Computed values

r2SCAN+rVV10 predicts that a cluster of 2 Au atoms on TiN(111) where the next N layer is replaced in full by O (energetically best mounded or standing shape) (remark: an idealized termination) has a minimum intra-cluster Au-Au bond length of 2.46 Å, a minimum distance to surface O atoms of 2.11 Å, a net atomic charge summed over the cluster, Bader method of 0.06 e, a Σm_Hirshfeld over the cluster atoms (spin only) of 0.0 Bohr magnetons and an E_adh (vs. isolated cluster at its as-adsorbed geometry, positive if bound) of 1.02 eV. r2SCAN+rVV10 predicts that a 3-atom Au cluster on Ru(0001), with a full layer of H in fcc hollows (energetically best mounded or standing shape) has a minimum intra-cluster Au-Au bond length of 2.60 Å, a minimum distance to surface H atoms of 1.92 Å, a net atomic charge summed over the cluster, Bader method of -0.13 e, a Σm_Hirshfeld over the cluster atoms (spin only) of 0.0 Bohr magnetons and an E_adh (vs. isolated cluster at its as-adsorbed geometry, positive if bound) of 4.35 eV.